{"compound": "α-BeO", "system": "substitutional P on the O site (P_O), electrically neutral, paramagnetic with 1 unpaired e⁻", "method": "HSE06 (partly with r²SCAN force constants) + T-matrix", "remark": "not checked against measurements; leaves out scattering by the defect's spin or reorientation; the change in the bonds probably reaches beyond the atoms calculated; from a small supercell, whose images affect the defect strongly", "phonon-scattering resonance frequency f_res [THz]": 5.3}
{"compound": "MgO", "space_group": "Fm-3m", "system": "Sb on Mg's site, charge +1", "method": "HSE06 (partly with r²SCAN force constants) + T-matrix", "remark": "not checked against measurements; the defect's scattering is probably a little low; a weak resonance can come from the cell's size", "phonon-scattering resonance frequency f_res [THz]": 4.0}
{"compound": "3C-CSi", "space_group": "F-43m", "system": "substitutional Se on the C site (Se_C), in the q = +2 charge state", "method": "PBEsol (partly with r²SCAN force constants) + T-matrix", "remark": "not checked against measurements; the defect's scattering is probably a little low; a weak resonance can come from the cell's size", "phonon-scattering resonance frequency f_res [THz]": 4.9}
{"compound": "zinc-blende Ge0.5Si0.5", "system": "substitutional Hf on the Ge site (Hf_Ge), ordered host, charge-neutral defect with hafnium relaxed off-center", "method": "PBEsol (partly with r²SCAN force constants) + T-matrix", "remark": "not checked against measurements; from a small supercell, whose images affect the defect strongly; the real, disordered material conducts heat much less well", "phonon-scattering resonance frequency f_res [THz]": 1.7}